EAM (force field) predicts that Ni5Co5Fe2 (#12) ((010) in-plane biaxial strain of +1%, no out-of-plane cell relaxation) has a strain-induced change in total energy of 2.447 meV per atom and an average in-plane stress (σ_xx + σ_yy)/2 (tensile > 0) of 3.340 GPa.